## tetragonal Co3Hf5 (P4/mmm, tetragonal)
r²SCAN results
density of states within about 0.2 eV of the Fermi energy: 0.739 states/eV per atom
spin polarisation in the vicinity of the Fermi level: -0.37 %
largest on-site spin moment: 1.481 μB

## Cd2SnPbGe2P2As2 (P1), -1.6% biaxial strain in the (100) plane
r²SCAN results
density of states within about 0.2 eV of the Fermi energy: 0.057 states/eV per atom
ΔE vs. the undeformed cell: 4.080 meV/atom
avg. in-plane stress (+ = tension): -1.717 GPa